Computed values

Task: estimate the r2SCAN meta-GGA result for V2Co2Pd (P4/mbm).
Answer: worst-axis ρ<sub>0λ</sub> 25.9 ×10⁻¹⁶ Ω m²

Q: What does r2SCAN meta-GGA give for yttrium rhodium boride (YRhB<sub>4</sub>) (I4/mmm, tetragonal)?
A: The avg. Im ε<sub>inter</sub> for λ from 800 to 2500 nm is 21.

Task: estimate the r2SCAN meta-GGA result for Mg<sub>4</sub>AuBi intermetallic (Pmc2<sub>1</sub>, orthorhombic).
Answer: ħω_p (intraband, unscreened) 3.73 eV, minimum unscreened ħω_p over polarizations 2.74 eV, lowest volume plasmon energy E<sub>p</sub> 12.11 eV, Q<sub>LSP</sub> (−ε′/ε″) at 633 nm 0.01, absorptance averaged over the solar spectrum in the opaque limit 38 % and visible transmittance T<sub>vis</sub> at a film thickness of 10 nm 15 %

Task: estimate the r2SCAN meta-GGA result for magnesium manganese antimonide (MgMnSb) (P4/nmm, tetragonal).
Answer: computed E<sub>gap</sub> 0.00 eV

Q: What does r²SCAN shifted to the HSE06 gap give for MgCdP2O7 (C2)?
A: The n<sub>∞</sub> is 1.66, the high-frequency relative permittivity is 2.77, the RI at 589 nm is 1.68, the long-wavelength birefringence is 0.025, the birefringence at a wavelength of 589 nm is 0.026 and the reciprocal dispersive power is 74.

Task: estimate the r2SCAN meta-GGA result for Nb2VFe3 (R-3m).
Answer: mean atomic volume 13.9 Å³/atom

Q: What does r2SCAN meta-GGA give for molybdenum chromium manganese boride (Mo<sub>3</sub>Cr<sub>2</sub>MnB<sub>4</sub>) (Amm2, orthorhombic)?
A: The Drude plasma frequency is 2.20 eV, the r.m.s. Fermi speed is 2.04 ×10⁵ m/s, the ρ<sub>0</sub> × λ is 23.1 ×10⁻¹⁶ Ω m², the ω<sub>p</sub>,min is 1.90 eV, the maximum Drude plasma frequency is 2.43 eV and the resistivity × MFP along the best axis is 19.1 ×10⁻¹⁶ Ω m².

Q: What does r2SCAN meta-GGA give for LaPd<sub>2</sub>Au<sub>2</sub>Zn intermetallic (Cmmm, orthorhombic)?
A: The Drude plasma frequency is 4.95 eV, the r.m.s. Fermi speed is 6.61 ×10⁵ m/s, the ρ<sub>0</sub> × λ is 14.1 ×10⁻¹⁶ Ω m², the ω<sub>p</sub>,min is 3.50 eV, the maximum Drude plasma frequency is 6.29 eV and the resistivity × MFP along the best axis is 9.69 ×10⁻¹⁶ Ω m².

Q: What does r²SCAN+rVV10 give for Tl2SrCdCl6 (R-3)?
A: The hole effective mass in the ab plane is 2.8 m_0 and the c-axis hole mass m<sub>h</sub>,c is 2.6 m_0.

Q: What does r2SCAN meta-GGA give for Y<sub>3</sub>NS<sub>2</sub> (P-3m1, trigonal)?
A: The absorptive part of the interband relative permittivity at 3 eV is 1.2 and the absorptive part of the interband relative permittivity at 5 eV is 5.0.

Task: estimate the r2SCAN meta-GGA result for Ba<sub>2</sub>MgZn<sub>4</sub>In<sub>3</sub> intermetallic (P-4m2, tetragonal).
Answer: shortest Zn–In bond length 2.76 Å, shortest Mg–Zn bond length 2.81 Å and shortest Ba–In bond length 3.59 Å

Task: estimate the r²SCAN+rVV10 result for KCuZrTe2Se (Cmcm).
Answer: absorption cross section per unit volume of a small sphere in water from 400 to 700 nm 15 μm²/μm³ and absorption cross section per unit volume of a small sphere in water from 700 to 1350 nm 3.3 μm²/μm³

Q: What does r2SCAN meta-GGA give for Hf4FeRu3 (Pmmm)?
A: The shortest Hf–Fe bond length is 2.74 Å and the shortest Hf–Ru bond length is 2.77 Å.

Task: estimate the r2SCAN meta-GGA result for CaHfAu<sub>2</sub> intermetallic (P4/mmm, tetragonal).
Answer: ħω_p (intraband, unscreened) 4.74 eV, minimum unscreened ħω_p over polarizations 2.92 eV, lowest volume plasmon energy E<sub>p</sub> 11.90 eV, Q<sub>LSP</sub> (−ε′/ε″) at 633 nm 0.13, absorptance averaged over the solar spectrum in the opaque limit 45 % and visible transmittance T<sub>vis</sub> at a film thickness of 10 nm 39 %

Task: estimate the r2SCAN meta-GGA result for BaYRh<sub>4</sub> intermetallic (F-43m, cubic).
Answer: CIELAB lightness 80, colour parameter a* 9, b* 8 and CIELAB chroma C* 12

Task: estimate the r²SCAN+rVV10 result for yttrium iridium telluride (Y<sub>6</sub>IrTe<sub>2</sub>) (P-62m, hexagonal).
Answer: calculated density 6.78 g/cm3